Relaxed structures from a DFT study of atomic H adsorbed on Al/Rh-terminated RhAl(110) precovered with 6.9 Cl per nm²

They can include metastable forms and reference structures, such as a clean host or a free molecule. Learned potentials proposed many of the starting structures, and made any amorphous part.

A slab (Al32Cl7HRh32), relaxed in rev-vdW-DF2 with the first 32 atoms held:
72
Lattice="10.3569 0 0 -3.4523 9.7646 0 0 0 22.5" pbc="T T F"
Rh 0.863 1.221 6
Al 3.452 1.221 6
Rh 6.042 1.221 6
Al 8.631 1.221 6
Al 0 3.662 6
Rh 2.589 3.662 6
Al 5.178 3.662 6
Rh 7.768 3.662 6
Rh -0.863 6.103 6
Al 1.726 6.103 6
Rh 4.315 6.103 6
Al 6.905 6.103 6
Al -1.726 8.544 6
Rh 0.863 8.544 6
Al 3.452 8.544 6
Rh 6.042 8.544 6
Al 0 0 8.114
Rh 2.589 0 8.114
Al 5.178 0 8.114
Rh 7.768 0 8.114
Rh -0.863 2.441 8.114
Al 1.726 2.441 8.114
Rh 4.315 2.441 8.114
Al 6.905 2.441 8.114
Al -1.726 4.882 8.114
Rh 0.863 4.882 8.114
Al 3.452 4.882 8.114
Rh 6.042 4.882 8.114
Rh -2.589 7.324 8.114
Al 0 7.324 8.114
Rh 2.589 7.324 8.114
Al 5.179 7.324 8.114
Rh 0.855 1.228 10.177
Al 3.446 1.232 10.216
Rh 6.022 1.232 10.218
Al 8.613 1.218 10.21
Al -0.012 3.663 10.196
Rh 2.586 3.681 10.186
Rh 7.746 3.677 10.222
Rh -0.874 6.116 10.221
Al 1.733 6.1 10.225
Rh 4.327 6.101 10.244
Al -1.735 8.54 10.181
Rh 0.879 8.541 10.193
Al 3.44 8.544 10.231
Rh 6.033 8.54 10.215
Al 5.168 3.669 10.261
Al 6.899 6.111 10.258
Rh 2.502 0.003 12.127
Rh 7.651 0.072 12.213
Rh 4.177 2.491 12.244
Rh 9.405 2.479 12.158
Rh 0.861 4.816 12.19
Rh 2.483 7.354 12.238
Rh 5.974 4.948 12.334
Rh -2.617 7.408 12.271
Al 10.291 0.045 12.408
Al 1.675 2.426 12.431
Al 8.594 4.913 12.436
Al 0.014 7.325 12.415
Al 5.14 0.006 12.5
Al 6.867 2.457 12.515
Al 5.112 7.403 12.452
Al 3.42 4.885 12.556
H 6.568 6.42 13.21
Cl 0.325 1.591 14.289
Cl -0.482 4.907 14.341
Cl -1.125 8.094 14.276
Cl 4.545 1.083 14.41
Cl 6.605 3.684 14.448
Cl 2.975 6.098 14.438
Cl 5.016 8.793 14.353

A slab (Al32Cl7HRh32), relaxed in rev-vdW-DF2 with the first 32 atoms held:
72
Lattice="10.3569 0 0 -3.4523 9.7646 0 0 0 22.5" pbc="T T F"
Rh 0.863 1.221 6
Al 3.452 1.221 6
Rh 6.042 1.221 6
Al 8.631 1.221 6
Al 0 3.662 6
Rh 2.589 3.662 6
Al 5.178 3.662 6
Rh 7.768 3.662 6
Rh -0.863 6.103 6
Al 1.726 6.103 6
Rh 4.315 6.103 6
Al 6.905 6.103 6
Al -1.726 8.544 6
Rh 0.863 8.544 6
Al 3.452 8.544 6
Rh 6.042 8.544 6
Al 0 0 8.114
Rh 2.589 0 8.114
Al 5.178 0 8.114
Rh 7.768 0 8.114
Rh -0.863 2.441 8.114
Al 1.726 2.441 8.114
Rh 4.315 2.441 8.114
Al 6.905 2.441 8.114
Al -1.726 4.882 8.114
Rh 0.863 4.882 8.114
Al 3.452 4.882 8.114
Rh 6.042 4.882 8.114
Rh -2.589 7.324 8.114
Al 0 7.324 8.114
Rh 2.589 7.324 8.114
Al 5.179 7.324 8.114
Rh 0.859 1.23 10.18
Al 3.446 1.222 10.214
Rh 6.029 1.229 10.222
Al 8.618 1.222 10.213
Al -0.013 3.661 10.195
Rh 2.587 3.675 10.187
Al 5.168 3.668 10.246
Rh 7.757 3.669 10.205
Rh -0.865 6.108 10.21
Al 1.726 6.095 10.228
Al 6.895 6.113 10.243
Al -1.729 8.541 10.177
Rh 0.899 8.526 10.219
Rh 6.03 8.547 10.203
Al 3.453 8.552 10.245
Rh 4.28 6.131 10.267
Rh 2.497 0.006 12.134
Rh 7.678 0.072 12.222
Rh 4.183 2.468 12.236
Rh 9.404 2.495 12.162
Rh 0.864 4.818 12.186
Rh 5.966 4.934 12.24
Rh -2.605 7.413 12.196
Rh 2.494 7.36 12.334
Al 10.297 0.053 12.407
Al 1.675 2.428 12.445
Al -0.023 7.288 12.392
Al 5.167 0.066 12.474
Al 6.881 2.482 12.524
Al 3.428 4.841 12.504
Al 8.558 4.927 12.477
Al 5.225 7.355 12.491
H 1.568 8.115 13.448
Cl -1.123 8.193 14.237
Cl 0.335 1.673 14.303
Cl -0.434 5.006 14.347
Cl 4.615 1.153 14.409
Cl 6.653 3.856 14.415
Cl 3.187 6.029 14.425
Cl 5.122 8.8 14.354

A slab (Al32Cl7HRh32), relaxed in rev-vdW-DF2 with the first 32 atoms held:
72
Lattice="10.3569 0 0 -3.4523 9.7646 0 0 0 22.5" pbc="T T F"
Rh 0.863 1.221 6
Al 3.452 1.221 6
Rh 6.042 1.221 6
Al 8.631 1.221 6
Al 0 3.662 6
Rh 2.589 3.662 6
Al 5.178 3.662 6
Rh 7.768 3.662 6
Rh -0.863 6.103 6
Al 1.726 6.103 6
Rh 4.315 6.103 6
Al 6.905 6.103 6
Al -1.726 8.544 6
Rh 0.863 8.544 6
Al 3.452 8.544 6
Rh 6.042 8.544 6
Al 0 0 8.114
Rh 2.589 0 8.114
Al 5.178 0 8.114
Rh 7.768 0 8.114
Rh -0.863 2.441 8.114
Al 1.726 2.441 8.114
Rh 4.315 2.441 8.114
Al 6.905 2.441 8.114
Al -1.726 4.882 8.114
Rh 0.863 4.882 8.114
Al 3.452 4.882 8.114
Rh 6.042 4.882 8.114
Rh -2.589 7.324 8.114
Al 0 7.324 8.114
Rh 2.589 7.324 8.114
Al 5.179 7.324 8.114
Rh 0.846 1.238 10.193
Al 3.447 1.23 10.207
Rh 6.038 1.225 10.241
Al 8.616 1.215 10.232
Al -0.021 3.663 10.197
Rh 2.582 3.682 10.19
Al 5.156 3.67 10.236
Rh 7.759 3.665 10.231
Rh -0.872 6.109 10.207
Al 1.728 6.101 10.232
Rh 4.31 6.11 10.22
Al 6.893 6.118 10.241
Al -1.73 8.542 10.18
Rh 0.881 8.541 10.189
Al 3.444 8.544 10.245
Rh 6.017 8.552 10.215
Rh 2.543 0.003 12.123
Rh 4.17 2.477 12.234
Rh 9.407 2.46 12.233
Rh 0.826 4.809 12.188
Rh 5.931 4.95 12.24
Rh -2.607 7.422 12.202
Rh 2.488 7.362 12.244
Rh 7.677 0.064 12.308
Al 10.337 0.028 12.383
Al 1.683 2.436 12.429
Al 0.011 7.32 12.415
Al 6.767 2.535 12.451
Al 8.535 4.954 12.452
Al 5.193 7.343 12.5
Al 1.691 9.758 12.514
Al 3.405 4.889 12.551
H 8.158 1.552 13.161
Cl 0.524 1.533 14.321
Cl -0.526 4.81 14.339
Cl -1.175 7.998 14.284
Cl 4.537 1.109 14.406
Cl 6.563 3.839 14.397
Cl 2.92 6.053 14.448
Cl 5.033 8.65 14.406

A slab (Al32Cl7HRh32), relaxed in rev-vdW-DF2 with the first 32 atoms held:
72
Lattice="10.3569 0 0 -3.4523 9.7646 0 0 0 22.5" pbc="T T F"
Rh 0.863 1.221 6
Al 3.452 1.221 6
Rh 6.042 1.221 6
Al 8.631 1.221 6
Al 0 3.662 6
Rh 2.589 3.662 6
Al 5.178 3.662 6
Rh 7.768 3.662 6
Rh -0.863 6.103 6
Al 1.726 6.103 6
Rh 4.315 6.103 6
Al 6.905 6.103 6
Al -1.726 8.544 6
Rh 0.863 8.544 6
Al 3.452 8.544 6
Rh 6.042 8.544 6
Al 0 0 8.114
Rh 2.589 0 8.114
Al 5.178 0 8.114
Rh 7.768 0 8.114
Rh -0.863 2.441 8.114
Al 1.726 2.441 8.114
Rh 4.315 2.441 8.114
Al 6.905 2.441 8.114
Al -1.726 4.882 8.114
Rh 0.863 4.882 8.114
Al 3.452 4.882 8.114
Rh 6.042 4.882 8.114
Rh -2.589 7.324 8.114
Al 0 7.324 8.114
Rh 2.589 7.324 8.114
Al 5.179 7.324 8.114
Rh 0.849 1.227 10.214
Al 3.445 1.221 10.215
Rh 6.042 1.22 10.219
Al 8.625 1.221 10.209
Al -0.013 3.643 10.212
Rh 2.584 3.666 10.178
Al 5.175 3.669 10.218
Rh 7.762 3.674 10.221
Rh -0.832 6.08 10.215
Al 1.738 6.118 10.211
Rh 4.306 6.113 10.214
Al 6.918 6.093 10.214
Al -1.715 8.534 10.212
Rh 0.851 8.546 10.218
Al 3.45 8.547 10.209
Rh 6.067 8.526 10.211
Rh 7.706 0.04 12.175
Rh -0.807 2.374 12.202
Rh 4.237 2.49 12.186
Rh 0.91 4.84 12.229
Rh 6.121 4.832 12.196
Rh 2.668 7.284 12.199
Rh 7.736 7.344 12.192
Rh -0.79 9.702 12.19
Al 1.721 2.435 12.538
Al 5.196 7.317 12.487
Al -3.44 9.747 12.496
Al 6.906 2.437 12.565
Al -1.654 4.854 12.633
Al 3.451 4.884 12.555
Al 0.047 7.267 12.58
Al 1.731 9.757 12.564
H 0.6 5.034 13.793
Cl 5.353 8.982 14.339
Cl 1.725 0.879 14.378
Cl 5.288 1.703 14.353
Cl 8.482 3.062 14.398
Cl 4.897 5.321 14.395
Cl -1.729 6.604 14.394
Cl 1.589 8.003 14.386

A slab (Al32Cl7HRh32), relaxed in rev-vdW-DF2 with the first 32 atoms held:
72
Lattice="10.3569 0 0 -3.4523 9.7646 0 0 0 22.5" pbc="T T F"
Rh 0.863 1.221 6
Al 3.452 1.221 6
Rh 6.042 1.221 6
Al 8.631 1.221 6
Al 0 3.662 6
Rh 2.589 3.662 6
Al 5.178 3.662 6
Rh 7.768 3.662 6
Rh -0.863 6.103 6
Al 1.726 6.103 6
Rh 4.315 6.103 6
Al 6.905 6.103 6
Al -1.726 8.544 6
Rh 0.863 8.544 6
Al 3.452 8.544 6
Rh 6.042 8.544 6
Al 0 0 8.114
Rh 2.589 0 8.114
Al 5.178 0 8.114
Rh 7.768 0 8.114
Rh -0.863 2.441 8.114
Al 1.726 2.441 8.114
Rh 4.315 2.441 8.114
Al 6.905 2.441 8.114
Al -1.726 4.882 8.114
Rh 0.863 4.882 8.114
Al 3.452 4.882 8.114
Rh 6.042 4.882 8.114
Rh -2.589 7.324 8.114
Al 0 7.324 8.114
Rh 2.589 7.324 8.114
Al 5.179 7.324 8.114
Rh 0.864 1.228 10.198
Al 3.436 1.232 10.211
Rh 6.034 1.235 10.179
Al 8.614 1.215 10.224
Al -0.01 3.66 10.21
Rh 2.586 3.674 10.213
Al 5.187 3.67 10.243
Rh 7.759 3.673 10.22
Rh -0.878 6.12 10.217
Al 1.729 6.086 10.224
Rh 4.335 6.098 10.248
Al -1.735 8.544 10.19
Rh 0.872 8.53 10.169
Al 3.441 8.54 10.228
Rh 6.027 8.546 10.226
Al 6.904 6.11 10.262
Rh 7.631 0.051 12.234
Rh 4.339 2.395 12.211
Rh 9.404 2.461 12.179
Rh 0.864 4.799 12.194
Rh 2.475 7.343 12.223
Rh -0.915 9.76 12.156
Rh 5.992 4.921 12.34
Rh -2.611 7.399 12.274
Al 1.676 9.759 12.334
Al 10.312 0.033 12.408
Al 8.604 4.907 12.428
Al 0.015 7.301 12.409
Al 3.441 4.862 12.487
Al 5.13 7.376 12.457
Al 1.707 2.416 12.584
Al 6.889 2.438 12.566
H 6.59 6.388 13.216
Cl -0.025 1.416 14.311
Cl -1.035 8.182 14.282
Cl 3.127 2.546 14.426
Cl -0.527 4.876 14.359
Cl 2.896 6.008 14.377
Cl 4.842 8.645 14.362
Cl 6.508 3.602 14.498
